Relaxed structures from a DFT study of N on O's site next to a vacancy of Al in LaAlO3 (R-3c)

They can include metastable forms, forms that only their symmetry keeps from distorting, and reference structures, such as a clean host or a free molecule. Many lattices were held, and may come from another functional. Learned potentials proposed many of the starting structures, and made any amorphous part.

A supercell with the defect (15 Al, 16 La, 1 N and 47 O atoms, charge +2), relaxed in r2SCAN:
79
Lattice="0 -6.1994 8.7408 -5.3688 3.0997 8.7408 -5.3688 -3.0997 -8.7408" pbc="T T T"
La -5.37 -3.009 -5.366
O -5.252 -4.591 -3.363
O -6.774 -2.388 -3.264
O -4.079 -2.205 -3.246
Al -5.383 -3.133 -2.17
La -2.823 -1.524 -1.164
O -6.673 -4.003 -1.136
O -3.963 -3.787 -1.107
La -8.014 -1.507 -1.134
La -5.38 -6.404 -1.011
O -5.486 -1.592 -1.023
Al -8.051 -4.62 -0.017
Al -2.673 -4.615 -0.008
O -7.983 -3.005 1.033
O -2.442 -2.945 0.973
O -9.882 -0.804 0.989
O -5.224 -7.588 1.124
O -6.755 -5.419 1.102
La -5.387 -3.162 1.055
O -3.979 -0.833 1.088
O -6.854 -0.632 1.118
O -4.023 -5.19 1.19
Al -5.37 -6.161 2.221
Al -2.795 -1.672 2.277
Al -7.922 -1.634 2.296
O -1.229 -2.174 3.141
O -6.699 -7.102 3.23
O -3.97 -2.571 3.233
O -9.335 -2.446 3.186
O -2.754 -0.057 3.247
O -3.98 -6.891 3.316
La -8.049 -4.715 3.311
La -2.688 -4.735 3.324
O -6.592 -2.264 3.282
O -8.227 -0.061 3.283
La -5.36 0.049 3.261
O -5.54 -4.708 3.363
Al -10.726 -3.07 4.349
Al -5.356 -3.131 4.376
Al -8.038 1.541 4.372
O -2.548 -6.184 5.42
O -7.885 -6.148 5.368
O -9.429 -3.901 5.445
O -1.407 -3.716 5.431
O -5.155 -1.554 5.366
La -5.379 -6.182 5.463
O -4.088 -3.983 5.464
O -6.756 -3.708 5.524
La -8.103 -1.586 5.512
La -2.623 -1.58 5.508
O -6.729 0.713 5.534
O -4.105 0.945 5.58
Al -8.031 -4.645 6.543
Al -2.727 -4.637 6.538
Al -5.348 -0.166 6.46
O -9.267 -5.566 7.518
O -4.035 -5.544 7.598
O -6.644 -5.354 7.633
O -1.433 -5.282 7.628
O -6.623 -0.902 7.595
La -5.382 -3.171 7.653
O -8.18 -3.114 7.716
O -2.866 -3.069 7.652
O -4.02 -0.633 7.677
O -5.62 1.7 8.054
Al -5.383 -6.189 8.748
N -5.633 2.349 9.145
O -5.229 -4.656 9.81
La -8.143 -4.615 9.789
La -2.617 -4.598 9.762
O -6.733 -2.387 9.849
O -4.024 -2.282 9.889
La -5.349 -0.284 9.92
Al -5.368 -3.179 10.957
O -6.683 -4.044 11.974
O -4.011 -3.857 12.048
O -5.48 -1.599 12.063
Al -2.694 -4.643 13.107
La -5.363 -3.03 14.299

A supercell with the defect (15 Al, 16 La, 1 N and 47 O atoms, charge +2), relaxed in HSE06:
79
Lattice="0 -6.1994 8.7408 -5.3688 3.0997 8.7408 -5.3688 -3.0997 -8.7408" pbc="T T T"
La -5.369 -3.005 -5.351
O -5.226 -4.583 -3.378
O -6.79 -2.404 -3.26
O -4.098 -2.178 -3.243
Al -5.385 -3.135 -2.169
La -2.845 -1.528 -1.168
O -6.656 -4.037 -1.144
O -3.947 -3.771 -1.116
La -8.013 -1.505 -1.139
La -5.381 -6.401 -1.011
O -5.508 -1.6 -1.015
Al -8.05 -4.615 -0.022
Al -2.672 -4.614 -0.008
N -0.284 -0.741 0.41
O -7.952 -2.995 1.022
O -2.413 -2.932 0.955
O -9.931 -0.827 1.007
O -5.182 -7.569 1.111
O -6.765 -5.438 1.097
La -5.387 -3.163 1.057
O -4.001 -0.857 1.096
O -6.877 -0.598 1.118
O -4.026 -5.154 1.202
Al -5.368 -6.162 2.218
Al -2.794 -1.681 2.276
Al -7.913 -1.634 2.299
O -1.206 -2.149 3.125
O -6.691 -7.137 3.215
O -3.945 -2.617 3.229
O -9.307 -2.487 3.185
O -3.968 -6.874 3.321
La -8.052 -4.72 3.31
La -2.685 -4.745 3.329
O -6.558 -2.234 3.269
O -8.257 -0.071 3.294
O -2.787 -0.068 3.258
La -5.352 0.051 3.257
O -5.576 -4.716 3.368
Al -10.723 -3.07 4.345
Al -5.352 -3.132 4.373
Al -8.036 1.538 4.374
O -2.514 -6.187 5.42
O -7.852 -6.14 5.351
O -1.425 -3.689 5.419
O -5.11 -1.55 5.354
La -5.379 -6.179 5.46
O -4.108 -4.015 5.467
O -9.448 -3.921 5.452
O -6.774 -3.672 5.526
La -8.104 -1.586 5.514
La -2.616 -1.58 5.506
O -6.747 0.684 5.54
O -4.125 0.98 5.586
Al -8.034 -4.648 6.544
Al -2.726 -4.637 6.537
Al -5.342 -0.173 6.455
O -9.248 -5.605 7.508
O -4.022 -5.574 7.598
O -6.626 -5.335 7.623
O -1.423 -5.239 7.626
La -5.386 -3.175 7.648
O -2.904 -3.065 7.65
O -6.605 -0.943 7.586
O -8.211 -3.123 7.729
O -4.007 -0.603 7.678
O -5.664 1.708 8.086
Al -5.386 -6.189 8.748
O -5.197 -4.651 9.803
La -8.141 -4.607 9.791
La -2.625 -4.58 9.753
O -6.738 -2.397 9.851
O -4.027 -2.264 9.894
La -5.35 -0.293 9.922
Al -5.367 -3.181 10.957
O -6.673 -4.073 11.966
O -4 -3.84 12.046
O -5.503 -1.602 12.063
Al -2.695 -4.644 13.104
La -5.36 -3.022 14.3

A supercell with the defect (15 Al, 16 La, 1 N and 47 O atoms, charge +2), relaxed in PBEsol:
79
Lattice="0 -6.1994 8.7408 -5.3688 3.0997 8.7408 -5.3688 -3.0997 -8.7408" pbc="T T T"
La -5.37 -3.01 -5.365
O -5.209 -4.577 -3.387
O -6.786 -2.404 -3.262
O -4.095 -2.166 -3.231
Al -5.384 -3.133 -2.17
O -6.658 -4.058 -1.159
La -2.837 -1.525 -1.163
O -3.949 -3.77 -1.111
La -8.02 -1.501 -1.135
La -5.383 -6.402 -1.009
O -5.524 -1.608 -1.004
Al -8.049 -4.618 -0.021
Al -2.673 -4.614 -0.006
N -0.294 -0.751 0.415
O -2.404 -2.932 0.949
O -7.936 -2.99 1.009
O -9.903 -0.816 0.993
O -5.16 -7.577 1.103
O -6.757 -5.442 1.093
La -5.388 -3.16 1.058
O -3.999 -0.853 1.088
O -6.873 -0.582 1.132
O -4.024 -5.148 1.217
Al -5.368 -6.161 2.218
Al -2.792 -1.677 2.27
Al -7.925 -1.627 2.291
O -1.217 -2.154 3.142
O -6.697 -7.15 3.196
O -3.959 -2.629 3.207
O -9.326 -2.492 3.159
O -3.975 -6.868 3.33
La -8.055 -4.72 3.308
La -2.685 -4.741 3.331
O -6.572 -2.232 3.278
O -8.275 -0.073 3.304
O -2.802 -0.071 3.267
La -5.356 0.048 3.26
O -5.595 -4.72 3.379
Al -10.724 -3.07 4.345
Al -5.355 -3.13 4.374
Al -8.037 1.538 4.376
O -7.835 -6.132 5.345
O -5.093 -1.537 5.343
O -2.496 -6.18 5.419
O -9.432 -3.916 5.438
O -1.41 -3.687 5.449
La -5.377 -6.181 5.461
O -4.098 -4.01 5.458
O -6.763 -3.656 5.545
La -8.102 -1.58 5.513
La -2.615 -1.578 5.506
O -6.744 0.688 5.534
O -4.116 0.991 5.599
Al -8.032 -4.643 6.542
Al -2.725 -4.639 6.541
Al -5.341 -0.161 6.461
O -9.271 -5.613 7.489
O -4.031 -5.585 7.579
O -6.638 -5.336 7.632
O -6.611 -0.949 7.577
O -1.427 -5.255 7.659
La -5.386 -3.174 7.651
O -8.227 -3.13 7.737
O -2.916 -3.077 7.66
O -4.009 -0.608 7.685
O -5.665 1.693 8.062
Al -5.388 -6.192 8.75
La -8.137 -4.603 9.795
O -5.179 -4.642 9.793
La -2.624 -4.589 9.755
O -6.735 -2.396 9.845
O -4.019 -2.255 9.91
La -5.35 -0.283 9.915
Al -5.368 -3.177 10.957
O -6.683 -4.084 11.947
O -4.009 -3.837 12.059
O -5.519 -1.606 12.071
Al -2.695 -4.646 13.106
La -5.356 -3.026 14.301

A supercell with the defect (15 Al, 16 La, 1 N and 47 O atoms, charge +2), relaxed in RPBE:
79
Lattice="0 -6.1994 8.7408 -5.3688 3.0997 8.7408 -5.3688 -3.0997 -8.7408" pbc="T T T"
La -5.374 -3.009 -5.369
O -5.218 -4.582 -3.379
O -6.784 -2.401 -3.263
O -4.091 -2.174 -3.235
Al -5.384 -3.132 -2.17
O -6.662 -4.048 -1.154
La -2.828 -1.525 -1.162
O -3.956 -3.776 -1.107
La -8.023 -1.502 -1.131
La -5.383 -6.395 -1.013
O -5.519 -1.605 -1.007
Al -8.05 -4.621 -0.019
Al -2.674 -4.615 -0.007
N -0.291 -0.759 0.42
O -7.95 -2.991 1.014
O -2.41 -2.934 0.953
O -9.889 -0.815 0.998
O -5.186 -7.591 1.109
O -6.755 -5.435 1.095
La -5.389 -3.157 1.058
O -3.981 -0.842 1.08
O -6.865 -0.594 1.13
O -4.025 -5.159 1.209
Al -5.369 -6.162 2.216
Al -2.788 -1.673 2.267
Al -7.928 -1.627 2.29
O -1.218 -2.157 3.14
O -6.698 -7.135 3.206
O -3.963 -2.607 3.209
O -9.329 -2.481 3.166
O -3.977 -6.873 3.325
La -8.053 -4.717 3.308
La -2.685 -4.736 3.327
O -6.581 -2.238 3.281
O -8.266 -0.069 3.297
O -2.783 -0.063 3.254
La -5.356 0.046 3.26
O -5.582 -4.714 3.373
Al -10.725 -3.07 4.347
Al -5.356 -3.129 4.375
Al -8.038 1.539 4.373
O -5.109 -1.538 5.347
O -2.505 -6.179 5.417
O -7.848 -6.136 5.354
O -9.432 -3.913 5.44
O -1.408 -3.692 5.45
La -5.378 -6.181 5.462
O -4.092 -4 5.457
O -6.761 -3.667 5.542
La -8.1 -1.58 5.509
La -2.62 -1.576 5.504
O -6.738 0.698 5.533
O -4.112 0.98 5.597
Al -8.035 -4.644 6.545
Al -2.723 -4.639 6.542
Al -5.344 -0.159 6.463
O -9.275 -5.603 7.505
O -4.034 -5.576 7.578
O -6.643 -5.338 7.637
O -6.617 -0.936 7.579
O -1.426 -5.272 7.658
La -5.383 -3.171 7.653
O -8.22 -3.125 7.731
O -2.903 -3.077 7.659
O -4.014 -0.616 7.685
O -5.65 1.686 8.056
Al -5.386 -6.191 8.749
La -8.142 -4.61 9.793
O -5.187 -4.648 9.798
La -2.613 -4.606 9.759
O -6.736 -2.397 9.844
O -4.019 -2.262 9.908
La -5.348 -0.285 9.918
Al -5.367 -3.179 10.957
O -6.684 -4.077 11.951
O -4.012 -3.842 12.061
O -5.514 -1.606 12.072
Al -2.695 -4.645 13.108
La -5.358 -3.029 14.301
